compound & space group & case & method & remark & result \\
\hline
ordered TiPtPdIn$_{0.5}$Al$_{0.5}$ & No. 115 & - & MACE-MPA-0 (machine-learned potential) & doubtful: it relaxed to a cell whose proportions differ from the given one's by over 8% & Hill-averaged shear modulus G$_H$ 41.89 GPa; E$_{Hill}$ 115.0 GPa; stiffness matrix element C11 208.2 GPa; stiffness matrix element C12 88.69 GPa; stiffness matrix element C13 146.2 GPa; stiffness matrix element C33 192.0 GPa \\
TiIrSi & P-62m & - & HSE06 & doubtful: it includes the strain energy of another functional's geometry & ΔH$_f$ -1.13 eV per atom \\
ordered CsSr$_{0.5}$Ca$_{0.5}$Br$_3$ & No. 225 & - & GGA-PBEsol & - & bulk modulus 21 GPa \\
Cu$_4$PtCoMg$_2$ & No. 139 & - & MS-B86bl & not the ground state & magnetic moment per atom 0.20 μB/atom \\
ordered Mg$_{0.6}$Zn$_{0.4}$O & No. 139 & - & PET-MAD-S 1.6+D3(BJ) (machine-learned potential) & - & atomic volume 9.3 Å³/atom \\
AgBi3S6 & P-1 & +1.6% uniaxial strain along [010] & r²SCAN & - & E$_{strain}$ 1.397 meV per atom; σ$_{uniaxial}$ (tensile > 0) 1.149 GPa \\
Pt$_3$Ru$_2$ & No. 166 & (0001) biaxial strain, ε = +2.4% & GGA-PBEsol & without LO-TO splitting & ω$_{max}$(Γ) 262 1/cm \\
ordered Zn$_{0.8}$Hg$_{0.2}$O & No. 87 & - & LDA & - & electronic density of states near the Fermi level (within about 0.2 eV) 0.099 states/eV per atom \\
NaSbTe$_2$ & No. 99 & - & r²SCAN & doubtful: the gap is so narrow that the bands may be inverted & electron band mass 0.08 m₀ \\
ZrHfWO$_6$ & No. 149 & - & rMS-RPBEl & - & atomic volume 12.0 Å³/atom \\
In2Al2PAs3 & P-4m2 & - & PBEsol+D3(BJ)-ATM & - & atomic volume 24.1 Å³/atom \\
Sn$_3$CdO$_4$ & No. 25 & in the MgSn$_3$O$_4$ lattice & rVV10 & - & frequency of the lowest Γ-point optical mode (negative values denote imaginary frequencies) 63.48 1/cm \\
La$_3$Ba & No. 123 & - & BEEF-vdW & - & atomic volume 41.8 Å³/atom \\
SnAg$_3$F$_7$ & No. 8 & - & r2SCAN+rVV10 & doubtful & harmonic mean of the directional hole effective masses 6.075 m₀ \\
Sc2ZnO4 & R3m & - & AM05 & - & atomic volume 12.2 Å³/atom \\
ZrNbRu2 & Fm-3m & - & optB88-vdW & - & electronic density of states near the Fermi level (within about 0.2 eV) 0.998 states/eV per atom; average band velocity magnitude at E$_F$ 3.403 10⁵ m/s \\
ordered Mg$_{0.25}$Cd$_{0.75}$Se$_{0.25}$Te$_{0.25}$S$_{0.5}$ & No. 38 & - & HSE06 & - & atomic volume 28.0 Å³/atom \\
ordered Mg$_{0.75}$Zn$_{0.25}$O & No. 65 & - & PET-MAD-S 1.6 (machine-learned potential) & - & atomic volume 9.4 Å³/atom \\
NbV2MoB4 & Amm2 & - & HSE06 & - & electronic density of states near the Fermi level (within about 0.2 eV) 0.283 states/eV per atom \\
AgPdC$_2$ & No. 194 & - & GGA-PBEsol & - & electronic density of states near the Fermi level (within about 0.2 eV) 0.498 states/eV per atom; Hill-averaged shear modulus G$_H$ 36.83 GPa; E$_{Hill}$ 102.9 GPa; stiffness matrix element C11 181.9 GPa; stiffness matrix element C12 135.7 GPa; stiffness matrix element C13 129.7 GPa \\
BiCu$_2$LaO$_2$Te$_2$ & No. 99 & - & r²SCAN & - & frequency of the lowest Γ-point optical mode (negative values denote imaginary frequencies) 11.45 1/cm \\
InLuOSe$_2$ & No. 129 & - & HSE06 & - & electron band mass 0.18 m₀ \\
hexagonal LiO & - & (10$\bar{1}$0) biaxial strain, ε = -0.8% & PET-MAD-S 1.6 (machine-learned potential) & - & E$_{strain}$ 0.619 meV per atom; mean in-plane stress (negative in compression) -1.614 GPa \\
BiSc$_2$SbO$_8$ & No. 71 & - & GGA-PBEsol & - & calculated band-gap energy 0.55 eV \\